Computed values

r²SCAN+D3(BJ) gives In4Ga4SSe7 (Pm) (+2.4% uniaxial strain along [010]) an electron effective mass m* of 0.14 mₑ.
LDA predicts that a sheet of ZrSSe (+1% biaxial strain in its plane) has an electron effective mass m* of 0.42 mₑ.
GGA-PBEsol predicts that ScHf2TaO8 (I-4) (+1% biaxial strain in the (001) plane) has an electron effective mass m* of 1.69 mₑ.
GGA-PBE gives SrAl2HfO6 (P4/mmm) an electron effective mass m* of 0.56 mₑ.